1. indium gallium phosphide (In$_{2}$GaP$_{3}$) [Imm2], (010) surface, 12.1 Å film: MACE-MPA-0+D3(BJ) (machine-learned potential) surface energy 0.84 J/m²
2. lanthanum cobalt boride (LaCo$_{2}$B$_{2}$) [I4/mmm], (100) surface, 7.1 Å film: DFT (PBE) (remark: doubtful: it includes the strain energy of another functional's geometry) surface energy 2.22 J/m²
3. TiBrCl [P4/nmm], (100) surface, 6.9 Å film: DFT (PBEsol) (remark: doubtful: it includes the strain energy of another functional's geometry) surface energy 0.32 J/m²
4. epsilon-hafnium(II) hydride [I4/mmm], (100) surface, 3.5 Å film: DFT (PBEsol) surface energy 1.87 J/m²
5. tin ditelluride [Pa$\bar{3}$], (001) surface, 14.9 Å film: DFT (LDA) (remark: doubtful: it includes the strain energy of another functional's geometry) surface energy 0.22 J/m²
6. ordered Hf$_{0.5}$Zr$_{0.5}$O$_{2}$ [Pmmn], (100) surface, 5.4 Å film: DFT (PBE) surface energy 1.65 J/m²
7. MgGeO3 [C2/m], (100) surface, 18.5 Å film: DFT (PBEsol) surface energy 0.36 J/m²
8. LiPd2Cu [Fm-3m], (110) surface, 8.5 Å film: DFT (PBE) surface energy 1.20 J/m²
9. cobalt nickel silicide (CoNiSi$_{4}$) [C2/m], (001) surface, 6.4 Å film: SevenNet-0 (machine-learned potential) surface energy 1.25 J/m²
10. MnP-type palladium monogermanide [Pnma], (010) surface, 3.6 Å film: DFT (PBEsol) surface energy 1.14 J/m²
11. magnesium tin oxide (MgSnO$_{2}$) [P2$_{1}$/m], (010) surface, 5.3 Å film: DFT (PBEsol) surface energy 0.87 J/m²
12. Y-Ni-Al compound YNiAl [P$\bar{6}$2m], (10$\bar{1}$0) surface, 6.0 Å film: PET-OMat-S (machine-learned potential) surface energy 1.38 J/m²